Calculated properties

Compound & Symmetry & Case & Method & Result \\
\hline
ordered Zr0.5Ti0.5GeO4 & P2/c & 2 + 2 superlattice & r2SCAN0 & calculated band gap 5.63 eV \\
ordered Ba0.5Ca0.5Mg0.75Cd0.25 & Fmmm & 1 + 1 superlattice & PBEsol+D3(BJ) & density of states within about 0.4 eV of the Fermi level 0.866 states/eV per atom \\